Within LC-ωPBE-D3(BJ)/SMD//B3LYP-D4, Si-Si bond cleavage in SiH(SiH3)2-SiH3 (a cluster model of silicon) by F⁻ in aqueous solution (extra explicit waters: 4, etchant: 1 M, mechanism: associative) (remark: this method missed its lab check; no saddle was found, so a constrained structure stands in for it) is found to have a Gibbs free energy ΔG at 25 °C of the second transition state, in which the Si–Si bond breaks, referenced to infinitely separated reactants of 126.9 kJ/mol and a ΔG(TS3, Si–O formation) vs. separated reactants at 25 °C of 127.4 kJ/mol. Within r²SCAN+rVV10, two layers of pseudomorphic Cu on W(110) (remark: the added element's arrangement is assumed) is found to have a workfunction of 4.23 eV. Within harmonic transition-state theory on optB88-vdW//rev-vdW-DF2, the reaction H2* → 2 H* on Al/Sc-terminated Al3Sc(111) precovered with 6.0 I per nm² (1.16 nm² cell) (remark: the same calculation in rev-vdW-DF2 missed its lab check on clean surfaces' barriers) is found to have a log₁₀ of the forward rate constant kf (s⁻¹) at 200 °C of 4.7, a log₁₀ of the forward rate constant kf (s⁻¹) at 300 °C of 5.5, a log₁₀ of the forward rate constant kf (s⁻¹) at 400 °C of 6.1, a base-10 logarithm of the per-site reverse rate constant in s⁻¹ at 300 °C and unit coverages of 4.3 and a common logarithm of the reaction probability per surface collision from the gas phase at 300 °C, layer blocking not included of -5.9. B absorbed interstitially just under the Si-terminated NbSi2(10-12) surface (1.0 × 10¹⁴ B atoms/cm², most stable position down to a depth of 2.15 Å) was studied in rev-vdW-DF2, where its B vibrational frequency (lowest of three modes, frozen lattice) equals 384 cm^-1, its middle of the three vibrational frequencies of B (host atoms fixed) equals 518 cm^-1 and its frozen-host frequency of the hardest of the three vibrational modes of the boron atom equals 591 cm^-1. Within B3LYP-D4/C-PCM, the third transition state in the aqueous cleavage of the Si-N bond of Si(OSi(OH)3)(OH)2-NHSiH3 (a cluster model of nitride with silica on it) by F⁻ with NH4⁺ (3 further explicit waters, etchant at 1 mol/L, its parts already together, associative path; at this point: H transfer) is found to have an interatomic distance r(Si-N) for the bond to the departing group of 2.049 Å and a magnitude of the imaginary wavenumber of 789 cm^-1. An O atom (bonded to 3 In; 2.89 Å from the defect) at interstitial H (charge +1; as a hydroxyl; nearest metals In at 2.4 Å, In at 2.6 Å, In at 2.7 Å, In at 2.8 Å and In at 3.1 Å) in amorphous oxide with a metal composition of In:Ga:Zn = 10:1:1 was studied in r²SCAN (remark: not checked against measurements; a learned potential made the glass; without the cell's charged background, about 0.2 eV higher per unit of positive charge; with the core hole its sign may differ), where its initial-state ΔBE(O 1s) vs. the O mean in the defect-free film equals 0.34 eV and its initial-state ΔBE(O 1s) vs. the same atom without the defect equals 0.14 eV. Within r²SCAN, Ag in an interstitial position (Ag_i) in vanadium(III) nitride (VN) [P-6m2] (remark: not checked against measurements; it pushes an atom of V off its site) is found to have a solution energy of Ag relative to bulk Ag of 15.36 eV. Within r²SCAN+rVV10, the band of the antisymmetric Hf-Cl stretch of Cl bonded to Hf (one mode per cell) at the reacting site before the step O-HfCl3* + MeOH → O-HfCl2(OMe)* + HCl (earlier: HfCl4 binds at O-H and loses Cl as HCl) on OH-terminated α-cristobalite SiO2(101) with 4.9 single Si-OH groups per nm² (simulation cell of 1.6 nm²) (remark: not checked against measurements; less sure, as it couples to atoms that were held) is found to have a surface-normal component of the infrared intensity per cell of 5.5 km/mol. CuAl2 [I4/mcm] (C16 structure, in shear on (110) along [001], other stresses relaxed) was studied in r²SCAN (remark: not checked against measurements; approximate; only a few wavevectors were tested), where its soft-phonon-limited theoretical strength (true stress) equals 7.74 GPa and its shear strain (engineering) at the first loss of stability equals 23.2 %. The band of the rock of CH3 bonded to N (mixed with the antisymmetric deformation of CH3 bonded to N; the highest in wavenumber of 3 such; 4 modes per cell) at the reacting site after the step Hf(NMe2)4 → Hf(NMe2)3* + NMe2* on adsorbate-free GaN(10-10) (simulation cell of 1.0 nm²) was studied in GGA-PBEsol (remark: the product may have lower forms), where its intensity-weighted band centre (harmonic) equals 1218 cm^-1. The Y-Zn pair (YAl–ZnAl) in alpha-aluminum(III) oxide [R-3c] (charge -1, atom: Zn with 6 O at 1.91 to 2.24 Å, part of the defect) was studied in HSE06 ΔSCF on r²SCAN geometries (remark: such values missed their lab check, which had only other elements), where its Zn 2p binding energy minus that of zinc substituting for aluminum in charge state -1 equals 0.13 eV. a single He atom inserted into amorphous TaN (mean value for the set of cells) was studied in r²SCAN on a learned potential's geometries (remark: one hop may have a higher saddle; an unconverged hop may be higher; the chain of hops may not join up in DFT; a learned potential made the glass), where its mean hop length along the easiest endless path equals 2.3 Å. Within r²SCAN+rVV10, a C atom (bonded to 2 H, O and C; one of 4 alike) of intact adsorbed Si(OEt)4 on clean (111) surface of aluminum (areal coverage of 0.91 per square nanometer) is found to have a d(C–H) of 1.10 Å, a d(C–O) of 1.44 Å, a C-C bond distance of 1.51 Å and a z coordinate relative to the highest non-hydrogen atom of the slab without adsorbate of 3.9 Å. A fluorine divacancy (VF–VF) in alpha-calcium difluoride (charge-state-specific ground-state geometry) was studied in r²SCAN (remark: not checked against measurements), where its V_rel (q = +1, EF = VBM) equals 1.8 Å³ and its relaxation volume in charge state +1 with the Fermi level at the conduction band minimum equals 12.6 Å³. Within optB88-vdW//rev-vdW-DF2, the splitting of H2* into 2 H* on IrAl(110) terminated by both Al and Ir, with Cl precoverage of 8.8 per nm² (A = 1.02 nm²) (remark: the same calculation in rev-vdW-DF2 missed its lab check on clean surfaces' barriers; the barrier may be too low, as DFT didn't follow the whole path; the clean surface's value is doubtful; it binds differently on the clean surface) is found to have a ΔETS relative to the clean surface (gas-phase reference for both) of 1.63 eV. Within PBEsol ΔSCF on r²SCAN+rVV10 geometries, a surface O atom (bonded to H and 2 La, and to Zr of the adsorbate; 0.1 Å above the adsorbate-free surface's top heavy atom) beside the adsorbed product of the step O-H* + Zr(NMe2)4 → O-Zr(NMe2)3* + HNMe2 on hydroxylated (0001) slab of hexagonal La2O3 (OH coverage: 10.0 nm⁻²) (areal coverage of 0.83 per square nanometer) (remark: its lab check passed, but had no case like this; one of several forms of this termination; the surface is metastable, as it has a lower form; the substrate's O line converged slowly; the product may have lower forms; a little less sure, as it converged slowly) is found to have an EB(O 1s) − EB(substrate O 1s) of 2.40 eV. the reaction MoCp(CO)2(NO)* → Mo(cyclo[CCHCHCHCH])(CO)2(NO)* + H* on Mo(110) precovered with 4.6 NH per nm² (1.75 nm² cell) was studied in r²SCAN+rVV10//rev-vdW-DF2 (remark: the same calculation in rev-vdW-DF2 missed its lab check on clean surfaces' barriers; an adsorbed state may be short-lived; the barrier may be far too high, as the path may not begin at the reactant's lowest pose), where its activation energy (Ea) relative to the adsorbed reactant state equals 1.35 eV. Within RPBE ΔSCF on r²SCAN+rVV10 geometries, a surface O atom (bonded to 3 Ru, and to Hf of the adsorbate; 0.1 Å above the adsorbate-free surface's top heavy atom) beside intact adsorbed Hf(MeCp)2Me(OMe) on 0.25 ML O(hcp)/Ru(0001)-(2×2) (areal coverage of 0.57 per square nanometer) (remark: its lab check passed, but had no case like this; at best metastable, as a reacted form is lower) is found to have an O 1s BE (vs. EF, one-point calibration to experiment) of 530.58 eV. amorphous W36Si14N50 with one added B atom (inserted into the largest voids, then relaxed, average over sites) was studied in PBEsol on r²SCAN geometries (remark: the same calculation in r2SCAN missed its lab check; a learned potential made the glass; the glass settled further at some sites; single hops understate the barrier to diffusion), where its smallest single-jump activation barrier equals 1.35 eV and its transition-state solution energy for the easiest hop, relative to bulk boron equals 0.98 eV. The reaction Se-Se + H2O → Se-OH + H-Se of one molecule with one Se-Se bond in non-crystalline As2Se3 (at one 2.46 Å bond picked for a low transition state, with the attacked Se bonded to 1 As and 1 Se, and the leaving Se to 1 As and 1 Se at an angle of 80° to the bond) was studied in r²SCAN on r²SCAN+rVV10 geometries (remark: the same calculation in r2SCAN+rVV10 missed its lab check on reaction energies; a learned potential made the glass), where its energy of reaction from the separated gas molecule and glass, negative when energetically favored equals 1.21 eV. An In atom (bonded to 6 O; 3.64 Å from the defect) at an O vacancy with one H 3.2 Å away (charge -1; as H on metal; the missing O was bonded to 1 In and 2 Ga; the metals nearest to the vacant site are In at 1.7 Å, Ga at 1.7 Å, Ga at 2.2 Å, Ga at 2.6 Å and Ga at 3.5 Å) in amorphous In-Ga-O with In:Ga = 1:1 was studied in r²SCAN (remark: such values missed their lab check, which had only other elements; a learned potential made the glass; metals trap two of the electrons, and in HSE06 such forms are almost never as stable as charge +1; includes a lasting rearrangement of the glass), where its ¹¹⁵In NQCC (C_Q) equals 308 MHz and its EFG asymmetry parameter η equals 0.29. Within G₀W₀@r²SCAN + r²SCAN relaxation energies, Co in an interstitial position (Co_i) in B-ditantalum pentoxide (remark: a lower state may be missing; less sure for a partly filled d or f shell; the host's gap is unsure; not converged with the cell's size; not checked against measurements) is found to have a transition level ε(4+/3+) measured from the VBM of 0.79 eV. S on Se's site in rhombohedral Bi2Se3 [R-3m] (on the 3a site with 6 Bi neighbours at a mean 3.07 Å, with the pure elements as reservoirs) was studied in r²SCAN+rVV10 with HSE06 band edges (remark: not checked against measurements), where its defect formation energy at mid-gap equals 0.01 eV and its equilibrium charge state for a mid-gap Fermi level equals 0.00 e. Within transition-state theory with Eckart tunneling on PBE0-D3(BJ)//ωB97X-D3(BJ) (ωB97X-V for some structures), the bimolecular gas-phase exchange W(CH3)6 + AlH3 → WH(CH3)5 + AlH2(CH3) (remark: not checked against measurements; overstated, as the saddle lies below the reactants) is found to have a log10 k at 100 °C (high-pressure limit, k in cm³ molecule⁻¹ s⁻¹) of -11.1, a log10 k at 200 °C (high-pressure limit, k in cm³ molecule⁻¹ s⁻¹) of -11.6, a log10 k at 300 °C (high-pressure limit, k in cm³ molecule⁻¹ s⁻¹) of -11.8 and a log10 k at 400 °C (high-pressure limit, k in cm³ molecule⁻¹ s⁻¹) of -12.0.